Computed values

[LAK] CoPt in P-3m1, +1% biaxial strain in the (0001) plane: density of states within about 0.2 eV of the Fermi level = 0.693 states/eV per atom, mean Fermi velocity = 4.642 10⁵ m/s, spin polarisation near the Fermi level = -49.93 %, largest spin moment on one atom = 2.159 μB, energy relative to the unstrained cell = 3.201 meV/atom, mean in-plane stress, positive in tension = 3.466 GPa; vs experiment: unstrained CoPt (CuAuI type, P4/mmm): ordered moment = 1.6 μB (for Co, ordered)